MgSiO3 glass, reaction Si-O + HF → Si-F + H-O of one molecule with one Si-O bond, for cleavage of one typical Si–O bond of length 1.61 Å, Si center bound to 4 O, departing O bound to 2 Si and 1 Mg, angles at O of 126° and 130° to the bond; r²SCAN+rVV10 (remark: not checked against measurements; a learned potential made the glass; other bonds change too; the search is unsure in glasses with a metal); energy of the pre-reaction complex relative to the gas-phase molecule and the bare glass: -0.26 eV
H-covered 4H-SiC(000-1) surface with steps one bilayer high, reaction SiCl2(g) + H* → SiHCl2* (insertion in a surface bond) at a surface Si atom at a step's edge, 2.62 nm² slab cell; transition-state theory on ωB97M-V//r²SCAN+rVV10 with a CCSD(T) cluster correction (remark: not checked against measurements); lg(r/s⁻¹) per free surface site, gas → TS, 1 Torr, 1100 °C: -0.1; lg(r/s⁻¹) per free surface site, gas → TS, 1 Torr, 1350 °C: 0.3; lg(r/s⁻¹) per free surface site, gas → TS, 1 Torr, 1600 °C: 0.6; log₁₀ of the first-order rate constant for reaction from the adsorbed state, in s⁻¹, at 1100 °C: 8.7; log₁₀ of the first-order rate constant for reaction from the adsorbed state, in s⁻¹, at 1350 °C: 9.3; log₁₀ of the first-order rate constant for reaction from the adsorbed state, in s⁻¹, at 1600 °C: 9.7
gas-phase dissociative electron attachment e⁻ + CrCp → Cr + Cp⁻; PBE0-D3(BJ)//ωB97X-D3(BJ) (remark: not checked against measurements); reaction threshold energy from thermochemistry at 0 K: 0.54 eV
gas-phase fragmentation of the PHCl⁻ anion to Cl⁻ and neutral PH; ωB97M-V//ωB97X-D3(BJ) (remark: not checked against measurements); reaction energy for dissociation at 0 K: 1.29 eV